First-principles data

formula & space group & system & functional & surface energy σ [J m-2] \\
\hline
(101) La3Mg3Ni2Au surface & Pnma & spin-restricted & r²SCAN & 0.93 \\
(100) PdTlPbBi surface & Cmc2_1 & - & r2SCAN+rVV10 & 0.50 \\
(100) B19 MoIr surface & - & - & GGA-PBE & 2.52 \\
(0001) CsY2Te3 surface & P-6m2 & - & GGA-PBE & 0.27 \\
(210) TiPdPb surface & F-43m & - & r2SCAN+rVV10 & 1.62 \\
(110) Cs2NaBiCl6 surface & Fm-3m & - & vdW-DF3-opt2 & 0.27 \\
(11-21) Mo5N6 surface & P6_3/mcm & - & r²SCAN & 2.11 \\
(101) La2Ni2Si surface & I4/mmm & spin-restricted & r²SCAN & 0.37 \\
Th2PtGe2As & Imm2 & (001) surface & r2SCAN+rVV10 & 1.02 \\
BaLa3Sn2 & P4/nmm & (001) surface & GGA-PBE & 0.26 \\
(111) BaAl2 surface & Fd-3m & - & r²SCAN & 0.48 \\
(001) HfSeS surface & P2_1/m & - & r2SCAN+rVV10 & 0.15 \\